Computed values

Crystal & Symmetry & Functional & Cell volume per atom [A^3/atom] \\
\hline
ordered TiSe0.5S1.5 & #166 & r2SCAN+rVV10 & 20.6 \\